1. WGe2 in I4/mmm: r²SCAN+SOC atomic volume 15 A^3/atom
2. Hf3InP in Cmcm, uniaxially strained by +0.8% along [010]: HSE calculated bandgap energy 0.0 eV